When the reaction O-H* + MoCl5 → O-MoCl4* + HCl at a full inhibitor layer of aniline (bound by aniline + OH* → C6H6N* + H2O; 4.5 per nm²), less one molecule per cell, on amorphous Al2O3 with 7.2 OH per nm² (1.11 nm² cell) is calculated with HSE06-D3(BJ)//r2SCAN+rVV10 (remark: not checked against measurements; a surface atom is drawn up, over an unknown barrier; one patch of a glass that a learned potential made; the slab has a lower form), the ΔE, separated reactants → adsorbed products is 0.73 eV and the ΔE, separated reactants → separated products is 0.49 eV.

We ran rev-vdW-DF2 on MoOCl<sub>4</sub>* → MoOCl<sub>3</sub>* + Cl* on Mo-precovered, Si-terminated tetragonal MoSi<sub>2</sub>(112) (19.4 Mo/nm²) (cell cross-section 1.24 nm^2) (remark: this method missed its lab check on clean surfaces' barriers; the saddle has no imaginary mode on a rigid slab; an earlier saddle may be higher) and found that its saddle-point energy with respect to the gaseous reactant is -7.70 eV.

We ran ωB97M-V/SMD//B3LYP-D4 on the second transition state in the aqueous cleavage of the Si-O bond of Si(OSiH3)(CH3)2-OSiH3 (a cluster model of a low-k organosilicate) by water (3 further explicit waters, in pure water, associative path; at this point: H transfer) and found that its Wiberg bond order (WBO) of the silicon–oxygen bond to the leaving group is 0.48, its IAO atomic charge at the Si centre is 1.66 e and its IAO charge q(O) of the leaving atom is -1.01 e.

We ran PBEsol on HSE06 geometries on the Al–F complex (Al<sub>Hf</sub>–F<sub>i</sub>) in monoclinic hafnium oxide (charge -1, spin 1/2, about C1 symmetry, nucleus: Hf with 7 O at 2.08 to 2.28 Å and 1 F at 2.12 Å, 2.19 Å from the atom with the most spin) (remark: this charge is never the stable one) and found that its spin density integrated over the atom's Voronoi cell is -0.009 electrons.

We ran scalar-relativistic r2SCAN on the Mo–Ba pair (neutral atoms, isolated) (lowest-lying state found, unrestricted orbitals) and found that its ⟨S²⟩ value at R = 0.8 Å is 0.00, its ⟨S²⟩ value at R = 0.9 Å is 0.00, its ⟨S²⟩ value at R = 1 Å is 0.00, its ⟨S²⟩ value at R = 1.1 Å is 0.00, its ⟨S²⟩ value at R = 1.2 Å is 2.01 and its ⟨S²⟩ value at R = 1.3 Å is 2.01.

We ran PBEsol ΔSCF on r2SCAN+rVV10 geometries on a Ru atom (in C8H8O2Ru; bonded to 6 C, and to 2 Ru of the surface) of reacted tricarbonyl(1,3-cyclohexadiene)ruthenium (split into C8H8O2Ru (on Ru) and CO (on Ru)) on clean Ru(0001) (surface coverage 0.99 nm⁻²) (remark: not checked against measurements; other products may be lower; less sure for a transition metal in a compound) and found that its core-level Ru 3d5/2 binding-energy shift (relative to Ru bonded to 7 C in gaseous Ru(chd)(CO)3, after adding the adsorbate-free surface's work function) is -2.00 eV.

We ran HSE06 on r2SCAN+rVV10 geometries on B3-type AlN with Dy at 16.7% cation-site occupancy (cell and ions relaxed to zero stress, single Al<sub>40</sub>Dy<sub>8</sub>N<sub>48</sub> SQS cell) (remark: this method missed its lab check; 4f levels left out) and found that its calculated band gap E<sub>g</sub> (counting any defect levels) is 4.0 eV.

We ran ωB97M(2) with measured sublimation enthalpies on the reaction Mo(CH2CHCH2)Cp(CO)2(g) + 4 N2H4(g) → Mo(s) + 8 HCN(g) + 2 CO(g) + 9 H2(g) (remark: the same calculation in ωB97M-V missed its lab check) and found that its 298 K reaction enthalpy is 6.77 eV.

We ran DFT-r2SCAN on NiAl (CsCl prototype), Σ5 (210)[001] symmetric tilt grain boundary, interstitial O (solute coverage of one atom per 0.73 nm²) (remark: not checked against measurements) and found that its segregation energy for the energetically preferred site, interstitial solute in bulk NiAl as reference (negative = stable segregation) is -2.22 eV.

When the decomposition of adsorbed Al(N(CH<sub>3</sub>)<sub>2</sub>)F to surface-bound Al(N(CH<sub>3</sub>)<sub>2</sub>) and an adsorbed fluorine atom on the Al/Rh-terminated (110) surface of RhAl is calculated with harmonic transition-state theory on rev-vdW-DF2 (remark: this method missed its lab check on barriers), the 200 °C forward rate constant, log10(k/s⁻¹) is 2.0, the 300 °C forward rate constant, log10(k/s⁻¹) is 4.0, the 400 °C forward rate constant, log10(k/s⁻¹) is 5.5 and the log10 k<sub>b</sub> (s⁻¹ per site, unit coverages) at 300 °C is 11.3.

When La_Zr at the 180° domain wall on (100) in polar orthorhombic ZrO<sub>2</sub> (space group Pca2_1) (unflipped tetragonal distortion, zero polar-layer shift across the wall, q = -1, defect at x = 0, y = 0, z = 0 of the nonpolar parent cell, areal density 1/(51 Å²) on the wall, wall migration with oxygen remaining in the same tetrahedral hole) is calculated with r2SCAN on r2SCAN+rVV10 geometries (remark: not checked against measurements; depends on the cell's width), the total barrier to moving the same area of domain wall with no defect present is 0.182 eV.

When BaIr2In9 (P6/mmm) (r2SCAN structure) is calculated with DFT-r2SCAN, the ρ₀λ product along a (constant mean free path approximation) is 50.9 ×10⁻¹⁶ Ω m², the ρ₀λ product along c (constant mean free path approximation) is 33.1 ×10⁻¹⁶ Ω m² and the ρλ product (constant mean free path, from the direction-averaged conductivity) is 43.2 ×10⁻¹⁶ Ω m².

We ran DFT-r2SCAN on a freestanding 1.74 nm (112) film of tantalum phosphide (I4<sub>1</sub>md, No. 109) ([11-1] transport at 300 K, 16 atomic planes, top and bottom surfaces differ, upper one terminated by Ta) (remark: not checked against measurements; magnetic here, unlike the bulk, perhaps spuriously; functionals differ widely on its moments) and found that its ballistic conductance per unit width at E − E<sub>F</sub> = -0.2 eV is 2.60 G₀/nm, its ballistic conductance per unit width at E − E<sub>F</sub> = -0.1 eV is 2.70 G₀/nm, its ballistic conductance per unit width at E − E<sub>F</sub> = +0.1 eV is 3.40 G₀/nm and its ballistic conductance per unit width at E − E<sub>F</sub> = +0.2 eV is 3.48 G₀/nm.

We ran RPBE on a regular Ge-O bond near the interface of GeO2 on Ge(001) (1.4 Å into the amorphous GeO2 from interface 1, total charge 0, reaction: Ge-O + HF → Ge-F + H-O) (remark: one path at one site in one model; may include a change elsewhere in the stack; the bonds that change differ from those named; more than one step, with one saddle converged; the reactants have a lower arrangement; not checked against measurements) and found that its E<sub>a</sub> (forward) is 0.56 eV.

We ran PBE0-D3(BJ) on gaseous HfCp2Cl2 and found that its shortest center-to-ligand Hf-C bond length is 2.479 angstrom, its largest central-atom-to-ligand Hf-C bond distance is 2.52 angstrom, its bond length between the central Hf atom and the ligand Cl atom is 2.399 angstrom, its intrinsic atomic orbital charge of the central Hf atom is 1.23 e and its central-atom Hf net charge from Bader charge analysis is 2.26 e.

When a vacant O site (Vac<sub>O</sub>) in rutile titanium dioxide (P4<sub>2</sub>/mnm, No. 136) (charge +1, spin 1/2, about Cs symmetry, nucleus: O with 3 Ti at 1.87 to 2.00 Å, 2.0 Å from the atom with the most spin) is calculated with r2SCAN on HSE06 geometries (remark: the defect's images may have set the spin's place; its structure isn't quite that of the measured centre), the spin density integrated over the atom's Voronoi cell is 0.011 electrons.

When P at the Σ5 (210)[001] symmetric tilt grain boundary in fcc Rh (interstitial, 6.19 solute atoms per nm²) is calculated with DFT-r2SCAN, the nearest-neighbor P-Rh distance (shortest) is 2.30 angstrom, the q<sub>Bader</sub>(P solute) is 0.04 e and the solute-induced expansion normal to the boundary (relative to the clean boundary) is 0.46 angstrom.

We ran r2SCAN+rVV10 on the etch step (*N)3Si(NH2) + HF(g) + HF(g) → (*N)2SiF(NH2) + *NH + HF(g) (HF breaking the Si-N back bond, with a second HF as the proton's relay) on a-Si<sub>3</sub>N<sub>4</sub> surface at coverages of 4.3 nm⁻² for NH<sub>2</sub> and 4.3 nm⁻² for NH (scission of the 1.77 Å bond at the Si with starting Si-N bonds of 1.72, 1.75, 1.77 and 1.77 Å, in-plane cell area 1.16 nm²) (remark: one patch of a glass that a learned potential made; one site of one small amorphous model; the surface is metastable, as it has a lower form) and found that its energy of the highest occupied state of the initial slab, referenced to vacuum is -4.52 eV and its slab LUMO energy vs. vacuum before the reaction step is -0.78 eV.

When the transition state of the gas-phase oxidative addition MoBr4 + H2 → MoH2Br4 (singlet path) is calculated with ωB97X-D3(BJ), the imaginary frequency ν‡ (absolute value) is 150 cm^-1 and the Σq_Hirshfeld (atoms of reactant 1) is 0.06 e.

We ran B2GP-PLYP-D3(BJ)//ωB97X-D3(BJ) on homolytic cleavage of the Te–Br bond in gaseous TeBr (remark: not checked against measurements) and found that its ΔE<sub>diss</sub>(0 K) is 2.18 eV.

We ran DFT-HSE06 on freestanding 2H-WS<sub>2</sub> (monolayer, 2% biaxial tensile strain) with one adsorbed S atom (remark: such sites, shapes and spins missed their lab check) and found that its total spin magnetization for charge state 0 is 0.0 μ_B.

When one O atom captured by the Ni monovacancy in trinickel silicide (Pm-3m, No. 221) (O adjacent to 1 Si and 2 Ni) is calculated with DFT-r2SCAN (remark: not checked against measurements), the interstitial O–vacancy binding energy without zero-point correction (positive = attractive) is 1.45 eV and the E<sub>bind</sub>(O_i–vacancy) incl. ZPE (attraction positive) is 1.48 eV.

We ran RPBE//r2SCAN+rVV10 on the ligand transfer F* + Hacac → acac* + HF, which hands acac to a top Hf atom (originally bonded to 6 F) on (100) HfF<sub>4</sub> surface (1.52 nm^2 surface supercell) (remark: r2SCAN+rVV10 missed its lab check on barriers) and found that its intrinsic barrier from the adsorbed state is 0.65 eV, its TS energy relative to separated reactants is 0.27 eV, its reverse reaction barrier with the products still adsorbed is 0.16 eV and its overall activation energy with desorption included, taken as the largest climb from any state to a later one is 0.65 eV.

When a vacancy of In in zinc-blende InP (F-43m) (charge -1, spin 1, about C2v symmetry, nucleus: In with 4 P at 2.56 Å, 4.8 Å from the atom with the most spin, mean of 6 alike) is calculated with PBEsol on HSE06 geometries (remark: a lower, rearranged state exists; the ground state is unsure; the isotropic part lacks core polarization), the A<sub>iso</sub>(¹¹⁵In) is -7.51 MHz and the axial hyperfine parameter b for indium-115 (with A∥ = a + 2b) is -0.18 MHz.

We ran HSE06 on r2SCAN geometries on an O atom (bonded to 4 In; 3.60 Å from the defect) at interstitial H (charge +1; as a hydroxyl; nearest metals In at 2.5 Å, In at 2.6 Å, In at 2.6 Å, In at 2.9 Å and In at 3.1 Å) in amorphous In-Ga-Zn-O (In:Ga:Zn = 10:1:1) (remark: such values missed their lab check; a learned potential made the glass) and found that its ¹⁷O C_Q is -2.92 MHz.

We ran r2SCAN on r2SCAN+rVV10 geometries on a C atom (bonded to H, C and N, and to Ru of the surface; one of 2 alike) of intact adsorbed pyrrole on pristine RuAl (110) facet (surface coverage 1.00 nm⁻²) and found that its Q<sub>Bader</sub> of C (ground state) is 0.07 e, its Bader charge on C in the core-hole state, including the charge of the hole is -0.84 e and its Bader electrons gained by the adsorbate upon core-hole creation (overestimates the charge transfer) is 0.80.

We ran r2SCAN+rVV10 on the band of the Si-H stretch of SiH bonded to three Si (3 modes per cell) at the reacting site after the step BH3(g) → BH2* + H* (at two bonded surface atoms (bare Si and bare Si)) on H/Si(110) (H-capped everywhere but the reacting site) (supercell cross-section 1.3 nm²) (remark: not checked against measurements; this method's intensities are noisy on Si and Ge, and weak ones by twofold or more; the product may have lower forms) and found that its absolute IR intensity A per cell (E-field perpendicular to the surface) is 21 km/mol.

When CuI adsorbed on Al-terminated θ-CuAl2(001) precovered with 10.9 Al per nm² (1.46 nm² cell) is calculated with rev-vdW-DF2 (remark: an adsorbed state may be short-lived; it may split as it lands), the smallest bond length between Cu of the adsorbate and Al of the surface is 2.46 angstrom, the smallest bond length between I of the adsorbate and Al of the surface is 2.65 angstrom and the adsorbate Cu–I bond length is 2.94 angstrom.

When the aqueous oxidation of the Si-Si bond of SiH2(OH)-SiH2CH3 (a cluster model of carbon-doped silicon) by peracetic acid (with 3 extra water molecules treated explicitly, 1 mol L⁻¹ etchant, oxidation via a multistep mechanism) is calculated with ωB97M-V/SMD//B3LYP-D4 (remark: this method missed its lab check; the change with temperature is unreliable), the Δ‡G at 80 °C (greatest increase from the reactants or any preceding local minimum) is 84.3 kJ mol⁻¹ and the decadic logarithm of the Eyring–Polanyi rate per bond in s⁻¹ at 80 °C with etchant at 1 mol dm⁻³ is 0.4.

We ran ωB97M-V//ωB97X-D3(BJ) on the gas-phase dissociation BEt2⁺ → BEt + C2H5⁺ (remark: not checked against measurements) and found that its D(0 K) is 5.25 eV.

When the second intermediate in the aqueous cleavage of the Si-N bond of Si(OSiH3)2(NH2)-NHSiH3 (a cluster model of silicon oxynitride) by HF2⁻ (3 further explicit waters, etchant at 1 mol/L, associative path; at this point: adduct) is calculated with ωB97M-V/SMD//B3LYP-D4, the Wiberg bond order (WBO) of the silicon–nitrogen bond to the leaving group is 0.62, the IAO atomic charge at the Si centre is 1.82 e and the IAO charge q(N) of the leaving atom is -1.18 e.

When the gas-phase dissociative electron attachment e⁻ + MgH(NHMe) → Mg(NHMe)⁻ + H is calculated with PBE0-D3(BJ)//ωB97X-D3(BJ) (remark: not checked against measurements), the thermodynamic threshold (T = 0 K) is 1.75 eV.